Te6S3O20 (space group Pm) | r2SCAN+D4 | compression modulus: 32 GPa
Li$_2$In (space group P6/mmm) | r2SCAN | compression modulus: 31 GPa
ZrMo$_2$C$_2$ (space group R$\bar{3}$m) | r2SCAN | compression modulus: 262 GPa
Ir7As5Te3Se8 (space group R3) | r2SCAN+rVV10 | compression modulus: 135 GPa
Na$_3$AuO$_3$ (space group P4$_2$/mnm) | r2SCAN | compression modulus: 47 GPa
SrY$_2$Te$_4$ (space group Pnma) | r2SCAN+rVV10 | compression modulus: 45 GPa
Hf$_2$Ta$_6$C$_7$ (space group P4$_3$32) | r2SCAN | compression modulus: 261 GPa
LiCuSnS$_3$ (space group Cc) | r2SCAN | compression modulus: 49 GPa